{"compound": "N occupying the oxygen site in underdense a-InGaZnO₄ (ρ = 5.24 g cm⁻³)", "system": "3-fold O site, pre-defect distances 1.80/1.87 Å to Ga and 1.95 Å to Zn", "method": "HISS", "remark": "a learned potential made the glass; not checked against measurements, and a related check on crystals missed; a single hole may be bound too weakly; one site in one model", "donor ionization energy (0/+) [eV]": 2.06, "(-/0) level's depth below the conduction band minimum [eV]": 0.77, "(0/+) level relative to the valence band maximum [eV]": 1.16, "acceptor ionization energy (-/0) [eV]": 2.45}
{"compound": "O₂_i molecule in a-In-Ga-Zn-O at an In:Ga:Zn atomic ratio of 5:1:6", "system": "sites beside voids, averaged", "method": "DD-PBE0", "remark": "a learned potential made the glass; not checked against measurements, and a related check on crystals missed", "(2-/0) level's depth below the conduction band minimum [eV]": 0.81, "(-/0) level's depth below the conduction band minimum [eV]": 1.03, "(2-/-) level's depth below the conduction band minimum [eV]": 0.60}